Computed values

- LuTaO4 (I-4m2): DFT (r2SCAN) E_f -3.45 eV/atom
- Al₆P₅As (P4̄m2, #115): DFT (PBEsol) E_f -0.55 eV/atom
- BeCu₂SnTe₄ (I4̄, #82): DFT (r2SCAN) E_f -0.24 eV/atom
- Ga₄B₂As₃Sb₃ (P3m1, #156): DFT (LDA) E_f 0.18 eV/atom
- ScTiAl₆ (P6̄m2, #187): DFT (PBEsol) E_f -0.37 eV/atom
- TaAuAl (P6̄2m, #189): vdW-DF-cx (remark: doubtful: it includes the strain energy of another functional's geometry) E_f -0.10 eV/atom
- PbH4O2BrCl (Cm): hybrid DFT (HSE06) E_f -1.07 eV/atom
- ScInS₃ (Cmc2₁, #36): rVV10 E_f -1.34 eV/atom
- ZrNbMo (P3m1, #156): r2SCAN+rVV10 E_f 0.02 eV/atom
- Hf₄ZnCu (P4/mmm, #123): vdW-DF-cx E_f -0.17 eV/atom
- CsInO₂ (R3̄m, #166): WC E_f -1.52 eV/atom
- PdCuSn₂ (Fm3̄m, #225): rSCAN E_f 0.01 eV/atom